DFT results

Within r²SCAN, TlGaCl6 (R-3) is found to have a formation energy per atom of -1.00 eV per atom.